Computed values

| compound | symmetry | system | theory | remark | result |
|---|---|---|---|---|---|
| Ru(0001) fully covered with fcc-site H | - | C atom (in C5H9N2, which has no bond to the surface; bonded to H, C and N; one of 2 alike) of reacted 1,3-dimethylimidazol-2-ylidene (turned into C5H9N2 (with H from the slab, with no bond to the surface)), coverage 0.99 per nm² | PBEsol ΔSCF on r2SCAN+rVV10 geometries | not checked against measurements; other products may be lower; the hole is probably overscreened in this small cell; a charge-transfer final state, so the main line may lie higher | core-level C 1s binding-energy shift (relative to C bonded to H, C and N in gaseous IMe, after adding the adsorbate-free surface's work function) 0.51 eV |
| amorphous In-Ga-Zn oxide (In:Ga:Zn = 10:1:1) | - | In atom (bonded to 6 O at 2.06 to 2.29 Å), defect-free, quenched sample 3 | HSE06 on r2SCAN geometries | such values missed their lab check, which had only other elements; a learned potential made the glass | quadrupole coupling C_Q of ¹¹⁵In 237 MHz |
| hydroxylated α-Al$_2$O$_3$(0001) surface with 15.3 bridging OH groups per nm² | - | Mo atom (in C10H24MoN3; bonded to 3 N, and to O of the surface) of the adsorbed product of the step O-H* + Mo(NtBu)2(NMe2)2 → O-Mo(NtBu)2(NMe2)* + HNMe2, coverage 0.73 per nm² | HSE06 ΔSCF on r2SCAN+rVV10 geometries | its lab check passed, but had no case like this; its calibration, in a metal, may not carry over; the product may have lower forms; less sure for a transition metal in a compound | core-level Mo 3d5/2 binding energy (from the vacuum level of the adsorbate-free surface, calibrated to one measured line) 235.63 eV |
| perovskite-type KNbO$_3$ | - | (001) film at 0% biaxial strain, space group R3m, pseudocubic axes a ≤ b, single domain at 0 K and fixed strain | r2SCAN+rVV10 with PBEsol's Born charges and ε∞ | this method missed its lab check; the cell is polar, so this may be a frozen ferroelectric's response | permittivity between fields of ±1 MV/cm (normal to the film) 44.4; polarization induced by 1 MV/cm (normal to the film, in the stiffer sense) 3.19 μC/cm²; energy density stored at 1 MV/cm (normal to the film, in the stiffer sense) 1.52 J/cm³ |
| gaseous Sn(O2CH) | - | name: (formato)tin | binary-encounter-Bethe (BEB) theory on Hartree-Fock orbitals with an ωB97M-V threshold | not checked against measurements | total electron-impact ionization cross section at 8 eV 0.307 Å²; total electron-impact ionization cross section at 10 eV 0.866 Å²; total electron-impact ionization cross section at 12 eV 1.41 Å²; total electron-impact ionization cross section at 15 eV 2.36 Å²; total electron-impact ionization cross section at 20 eV 3.93 Å²; total electron-impact ionization cross section at 30 eV 6.27 Å² |
| gaseous TiF4(CO) | - | name: carbonyltetrafluorotitanium | r2SCAN-D4//ωB97X-D3(BJ) | not checked against measurements; DFT may falsely share the charge between the ion's pieces | adiabatic ionization energy (the cation is in loosely held pieces) 11.94 eV |
| the gas-phase dissociative ionization e⁻ + IrCl3Br → IrCl3⁺ + Br + 2 e⁻ | - | - | r2SCAN-D4//ωB97X-D3(BJ) | not checked against measurements; includes a large, rough spin-orbit shift; a ground state's spin is unsure | thermochemical threshold energy at 0 K 11.34 eV |
| gas-phase reaction AsMe3 + NH3 → AsMe2(NH2) + CH4 | - | - | transition-state theory on ωB97M-V//PBE0-D3(BJ) | not checked against measurements; the barrier from the reactants' complex may be much higher | log10 of the rate per molecule in s⁻¹ under 100 Pa of the co-reactant (200 °C) -25.2; log10 of the rate per molecule in s⁻¹ under 100 Pa of the co-reactant (300 °C) -20.2; log10 of the rate per molecule in s⁻¹ under 100 Pa of the co-reactant (400 °C) -16.7 |
| dihafnium silicide | I4/mcm | randomly placed Si vacancies, 6.2 per 100 lattice sites, or 19% of the Si sites | r2SCAN on PBEsol geometries | - | density of states at the Fermi level 0.46 states/(eV atom) |
| a-InGaZnO (In:Ga:Zn = 5:1:6) with one O atom replaced by N | - | charge +1, as N bonded to an O, with O bonded to In at 2.16 Å, In at 2.36 Å, and N bonded to In at 2.17 Å, In at 2.20 Å, In at 2.22 Å | r²SCAN | a learned potential made the glass | O-N bond length 1.483 Å; highest harmonic wavenumber of the defect's atoms, with the host held 846 cm-1; Bader charge of that O -0.87 e; Bader charge of that N -0.87 e |
| SiH$_3$F_ads on molybdenum (110) | - | - | detailed balance with unit sticking on rev-vdW-DF2 | this method missed its lab check on binding energies | log10 of the desorption rate constant in s⁻¹ (200 °C) -9.9; log10 of the desorption rate constant in s⁻¹ (300 °C) -5.3; log10 of the desorption rate constant in s⁻¹ (400 °C) -2.1 |
| the gas-phase ion-pair formation e⁻ + BF3(PMe3) → BF3⁻ + PMe3⁺ + e⁻ | - | - | B2GP-PLYP-D3(BJ)//ωB97X-D3(BJ) | not checked against measurements | thermochemical threshold energy at 0 K 8.95 eV |
| amorphous In-Zn oxide (In:Zn = 1:1) | - | O atom (bonded to 2 In and 2 Zn; 3.32 Å from the defect) at interstitial H (charge -1; as a hydroxyl; nearest metals Zn at 2.4 Å, Zn at 2.4 Å, Zn at 2.5 Å, In at 2.7 Å and In at 3.0 Å) | r²SCAN | not checked against measurements; a learned potential made the glass; it may ionize in a larger cell; metals trap two of the electrons, and in HSE06 such forms are almost never as stable as charge +1; without the cell's charged background, about 0.2 eV higher per unit of positive charge; with the core hole its sign may differ | initial-state O 1s binding-energy shift (relative to its element's mean in the defect-free film) -0.27 eV; initial-state O 1s binding-energy shift (relative to the same atom without the defect) -0.50 eV |
| gas-phase dissociation GeCl3(NMe2) → GeCl2(NMe2) + Cl | - | - | r2SCAN-D4//ωB97X-D3(BJ) | not checked against measurements | bond dissociation energy at 0 K 3.61 eV |
| dissociative ionization of gaseous FeI$_2$ into FeI + I⁺ + 2 e⁻ by electron impact | - | - | r2SCAN-D4//ωB97X-D3(BJ) | not checked against measurements; includes a large, rough spin-orbit shift; a ground state's spin is unsure | thermochemical threshold energy at 0 K 13.82 eV |
| free pair of neutral nitrogen and selenium atoms | - | lowest electronic state found, relative to the separate atoms | scalar-relativistic ωB97M-V | not checked against measurements | interaction energy (0.4 Å apart) 955.6 eV; interaction energy (0.45 Å apart) 683.8 eV; interaction energy (0.5 Å apart) 501.5 eV; interaction energy (0.6 Å apart) 287.3 eV; interaction energy (0.7 Å apart) 174.5 eV; interaction energy (0.8 Å apart) 106.6 eV |
| melt-quenched amorphous InGaZnO$_4$ (quench rate 3 K/ps) | - | O atom (bonded to 1 In, 1 Ga and 2 Zn; 3.80 Å from the defect) at an O vacancy holding one H (charge +1; as H on metal; the missing O was bonded to 3 Ga; nearest metals Ga at 1.6 Å, Ga at 2.1 Å, Ga at 2.7 Å, Ga at 2.8 Å and In at 3.3 Å) | HSE06 on r2SCAN geometries | such values missed their lab check; a learned potential made the glass; includes a lasting rearrangement of the glass; the sign means little, as η is near 1 | quadrupole coupling C_Q of ¹⁷O -3.08 MHz |
| gas-phase dissociative electron attachment e⁻ + CH2tBu → CH3C(CH)(CH3)2⁻ + H | - | parent molecule: neopentyl radical | CCSD(T)//ωB97X-D3(BJ) | not checked against measurements | thermochemical threshold energy at 0 K 3.91 eV |
| amorphous HfO$_2$ with 6.7 OH/nm² | - | reaction SiMe3(NHSiMe3) → SiMe3* + NHSiMe3* (SiMe3(NHSiMe3) = hexamethyldisilazane), 1.19 nm² cell | r2SCAN+rVV10 | one patch of a glass that a learned potential made | Bader charge of the reacting Hf atom at the transition state 2.73 e; Bader charge of the reacting O atom at the transition state -1.43 e; Bader charge of the reacting Si atom at the transition state 2.97 e; Bader charge of the reacting N atom at the transition state -1.78 e |
| stepped Cu(100) with a single Cu adatom and a close-packed step having Si at every second edge position | - | - | r2SCAN+rVV10 | the added element's arrangement is assumed | distance to the nearest Cu atom (at the step's foot) 2.38 Å; Bader charge (at the step's foot) 0.01 e; magnitude of its Hirshfeld spin moment (at the step's foot) 0.00 μB |
| elemental silicon | - | N$_{Si}$ center, neutral, 1 unpaired electron, N relaxed off the site | GGA-PBEsol | from a small supercell, whose images affect the defect strongly; sensitive to a small gap between the defect's levels | on-site force constant of N (softest direction) 3.6 eV/Å²; on-site force constant of N (intermediate direction) 17.7 eV/Å²; on-site force constant of N (stiffest direction) 17.7 eV/Å² |
| CH$_2$NH$_2$* fragmentation step giving CH$_2$* + NH$_2$* on a NiAl(110) slab with an Al/Ni mixed termination | - | - | harmonic transition-state theory on RPBE//rev-vdW-DF2 | - | log10 of the forward rate constant in s⁻¹ (200 °C) 1.7; log10 of the forward rate constant in s⁻¹ (300 °C) 3.8; log10 of the forward rate constant in s⁻¹ (400 °C) 5.3; log10 of the backward rate constant in s⁻¹ (300 °C, per site at unit coverages) 4.8 |
| H replacing O in the TiN(001) / a-Al$_2$O$_3$ / TiN(001) stack | - | 1.9 Å from the electrode's outer plane at interface 1, at a site bonded to 3 Al + 1 Ti, 8.6×10¹³ per cm² | HSE | one site in one model; includes another atom's leaving its site | number of Bader electrons that the electrode gains from the defect 0.78; Bader charge of the H atom -0.80 e |
| splitting of a free RuCl₂Br₂ molecule into neutral RuClBr₂ and Cl fragments | - | - | ωB97M-V//ωB97X-D3(BJ) | not checked against measurements | bond dissociation energy at 0 K 2.42 eV |